DFT results

orthorhombic ZnGaF5 (Immm, orthorhombic) (ε_[100] = -3%, uniaxial) was studied in HSE06+BSE, where its ground-state direct-exciton binding energy equals 1.329 eV and its refractive index at 589 nm including excitonic effects equals 1.526.
trigonal CaHfN2O8 (P-3, trigonal) was studied in HSE06+BSE, where its ground-state direct-exciton binding energy equals 1.146 eV, its EX (lowest bright state) equals 4.662 eV and its refractive index at 589 nm including excitonic effects equals 1.950.